First-principles data

When cadmium substituting for silicon (CdSi) in 4H-SiC (space group P63mc) (on the 2b site with 4 C neighbours at a mean 1.89 Å) is calculated with r²SCAN, the Cd–C nearest-neighbour bond length for charge 0 is 2.12 Å, the distance of the Cd atom from the lattice site, charge 0 is 0.04 Å, the Cd–C nearest-neighbour bond length for charge -1 is 2.14 Å, the distance of the Cd atom from the lattice site, charge -1 is 0.03 Å, the Cd–C nearest-neighbour bond length for charge -2 is 2.16 Å and the distance of the Cd atom from the lattice site, charge -2 is 0.01 Å.